a-In-Zn-O (cation ratio In:Zn = 1:1), Zn atom (with a share of the trapped electrons; neighbours O at 1.97, 2.03 and 2.11 Å; nearest metal In at 2.73 Å; 2.41 Å from the defect) at interstitial H (charge -1; as a hydroxyl; nearest metals Zn at 2.4 Å, Zn at 2.5 Å, In at 2.5 Å, In at 2.6 Å and In at 2.7 Å) by r²SCAN (remark: such values missed their lab check; a learned potential made the glass; it may ionize in a larger cell; metals trap two of the electrons, and in HSE06 such forms are almost never as stable as charge +1; includes a lasting rearrangement of the glass) -> ⁶⁷Zn C_Q 10.3 MHz, EFG asymmetry parameter η 0.54
amorphous phase of In-Ga-Zn-O with 3:1:2 cation stoichiometry, Zn atom (bonded to 4 O; 3.64 Å from the defect) at an O vacancy holding two H (charge 0; as two H on metals; the missing O was bonded to 4 In; nearest metals In at 1.9 Å, In at 2.2 Å, In at 2.4 Å, In at 2.4 Å and Ga at 3.4 Å) by LAK on r2SCAN geometries (remark: such values missed their lab check; a learned potential made the glass) -> ⁶⁷Zn C_Q 26.2 MHz
amorphous phase of InGaZnO₄ (3 K/ps quench), Zn atom (bonded to 4 O; 3.02 Å from the defect) at interstitial H (charge -1; as H on metal; nearest metals Ga at 1.6 Å, Zn at 2.0 Å, Ga at 2.7 Å, Ga at 2.8 Å and Zn at 3.0 Å) by HSE06 on r2SCAN geometries (remark: such values missed their lab check; a learned potential made the glass; usually not the lowest form at this charge) -> ⁶⁷Zn C_Q -25.5 MHz
amorphous In-Ga-Zn oxide (In:Ga:Zn = 4:2:3), Zn atom (bonded to 4 O; 3.52 Å from the defect) at an O vacancy holding one H (charge -1; as H on metal; the missing O was bonded to 2 In and 2 Ga; nearest metals In at 1.5 Å, Zn at 1.7 Å, In at 2.3 Å, Ga at 2.8 Å and Ga at 3.7 Å) by r²SCAN (remark: such values missed their lab check; a learned potential made the glass; metals trap two of the electrons, and in HSE06 such forms are almost never as stable as charge +1) -> ⁶⁷Zn C_Q -21.7 MHz, EFG asymmetry parameter η 0.80
amorphous In-Zn oxide (In:Zn = 1:5), Zn atom (bonded to 4 O; 2.89 Å from the defect) at interstitial H (charge +1; as a hydroxyl; nearest metals Zn at 2.3 Å, Zn at 2.4 Å, Zn at 2.4 Å, Zn at 2.5 Å and Zn at 2.9 Å) by HSE06 on r2SCAN geometries (remark: such values missed their lab check; a learned potential made the glass; includes a lasting rearrangement of the glass) -> ⁶⁷Zn C_Q -15.5 MHz
amorphous phase of In-Ga-Zn-O with 10:1:1 cation stoichiometry, Zn atom (bonded to 4 O; 2.52 Å from the defect) at interstitial H (charge -1; as a hydroxyl; nearest metals Zn at 2.5 Å, In at 2.6 Å, In at 2.6 Å, In at 3.0 Å and In at 3.3 Å) by LAK on r2SCAN geometries (remark: such values missed their lab check; a learned potential made the glass; it may ionize in a larger cell; metals trap two of the electrons, and in HSE06 such forms are almost never as stable as charge +1) -> ⁶⁷Zn C_Q 36.1 MHz
amorphous phase of In-Ga-Zn-O with 2:1:2 cation stoichiometry, Zn atom (bonded to 3 O; to 4 O without the defect; 2.55 Å from the defect) at an O vacancy holding one H (charge +1; as H on metal; the missing O was bonded to 2 In and 2 Zn; nearest metals In at 2.1 Å, In at 2.3 Å, Zn at 2.5 Å, Zn at 3.1 Å and In at 3.7 Å) by r²SCAN (remark: such values missed their lab check; a learned potential made the glass; the sign means little, as η is near 1) -> ⁶⁷Zn C_Q 43.6 MHz, EFG asymmetry parameter η 0.99
amorphous phase of In-Ga-Zn-O with 1:4:1 cation stoichiometry, Zn atom (bonded to 5 O; 3.14 Å from the defect) at an O vacancy holding one H (charge +1; as H on metal; the missing O was bonded to 3 Ga; nearest metals Ga at 1.8 Å, Ga at 2.0 Å, Ga at 2.2 Å, Ga at 3.1 Å and Zn at 3.1 Å) by HSE06 on r2SCAN geometries (remark: such values missed their lab check; a learned potential made the glass; the sign means little, as η is near 1) -> ⁶⁷Zn C_Q -16.3 MHz
amorphous In-Zn oxide (In:Zn = 1:3), Zn atom (bonded to 4 O at 1.96 to 2.10 Å) (the lower in coupling of 2 such), defect-free, quenched sample 4 by r2SCAN with semicore states (remark: such values missed their lab check; a learned potential made the glass) -> ⁶⁷Zn C_Q 16.0 MHz
amorphous phase of In-Ga-Zn-O with 5:1:6 cation stoichiometry, Zn atom (neighbours O at 1.90, 1.90, 2.04 and 2.22 Å; nearest metal Zn at 2.88 Å; 2.04 Å from the defect) at an O vacancy (charge +2; the missing O was bonded to 1 In and 3 Zn; nearest metals Zn at 2.0 Å, In at 2.3 Å, Zn at 2.4 Å, Zn at 2.5 Å and In at 3.6 Å) by LAK on r2SCAN geometries (remark: such values missed their lab check; a learned potential made the glass) -> ⁶⁷Zn C_Q 52.8 MHz, EFG asymmetry parameter η 0.44
amorphous phase of In-Ga-Zn-O with 2:1:1 cation stoichiometry, Zn atom (bonded to 3 O; 2.82 Å from the defect) at interstitial H (charge -1; as a hydroxyl; nearest metals In at 2.6 Å, In at 2.7 Å, Zn at 2.8 Å, Ga at 2.8 Å and Zn at 3.2 Å) by HSE06 on r2SCAN geometries (remark: such values missed their lab check; a learned potential made the glass; it may ionize in a larger cell; metals trap two of the electrons, and in HSE06 such forms are almost never as stable as charge +1) -> ⁶⁷Zn C_Q 48.5 MHz
amorphous In-Ga-Zn oxide (In:Ga:Zn = 1:1:4), Zn atom (bonded to 4 O at 1.86 to 2.12 Å), defect-free, quenched sample 2 by r²SCAN (remark: such values missed their lab check; a learned potential made the glass) -> ⁶⁷Zn C_Q 34.2 MHz, EFG asymmetry parameter η 0.67